DFT results

(0001)-oriented LiBa$_3$RuIrO$_9$ surface (space group P6$_3$mc)
functional: DFT (r2SCAN)
remark: may be polar
surface energy: 0.66 J/m²

MgAl2Se4 (space group Pm), (010) surface
functional: r2SCAN+rVV10
surface energy: 0.67 J/m²

(10$\bar{1}$0)-oriented Ni$_6$Si$_2$B surface (space group P$\bar{6}$2m), no spin
functional: DFT (r2SCAN)
surface energy: 2.34 J/m²

ScRe2Os2B3C2 (space group P63/mmc), (10-12) surface
functional: DFT (r2SCAN)
surface energy: 2.94 J/m²

(0001)-oriented Mn$_3$CuGa$_2$ surface (space group P$\bar{3}$m1)
functional: DFT (r2SCAN)
surface energy: 1.37 J/m²

Fe7Al (space group R-3m), (11-23) surface
functional: DFT (r2SCAN)
surface energy: 2.40 J/m²

(110)-oriented Ba$_2$AuAs surface (space group Fm$\bar{3}$m)
functional: DFT (r2SCAN)
surface energy: 0.55 J/m²

(100)-oriented Mn$_3$TiTc$_2$O$_9$ surface (space group Cc)
functional: r2SCAN+U
surface energy: 1.56 J/m²

(10$\bar{1}$3)-oriented LaGaAl surface (space group P6$_3$/mmc)
functional: DFT (r2SCAN)
surface energy: 1.18 J/m²

Pa2ZnSi2 (space group P4/mbm), (310) surface
functional: DFT (r2SCAN)
surface energy: 1.42 J/m²

(11$\bar{2}$0)-oriented AlSi$_3$C$_3$N surface (space group P3m1)
functional: DFT (r2SCAN)
surface energy: 2.88 J/m²

sodium antimonate (NaSbO$_3$) (space group I4$_1$), (100)-oriented surface
functional: DFT (r2SCAN)
surface energy: 0.54 J/m²